DFT results

Task: estimate the r²SCAN+rVV10 result for a free-standing (111) slab of nonpolar orthorhombic (Pbcn) Hf₀.₅Zr₀.₅O₂ with 5 cation layers (indexed on a 4.9 × 5.7 × 5.2 Å cell, Hf and Zr in alternate planes, with 4 H2O taken up on each face per 48 Å² cell) (remark: this method missed its lab check; the bare film is only metastable).
Answer: adsorption energy per H₂O relative to the bare film (negative if favorable) -1.444 eV

Q: What does r²SCAN+rVV10 give for a slab model of the tetragonal HfO₂ (112) surface (P42/nmc, free-standing, 8 cation layers) (indexed on a 3.6 × 3.6 × 5.2 Å cell, with 1 NH3 taken up on each face per 36 Å² cell) (remark: not checked against measurements; the bare film is only metastable; it may have no barrier to the lower form; only metastable)?
A: The adsorption energy per NH₃ relative to the bare film (negative if favorable) is -1.975 eV.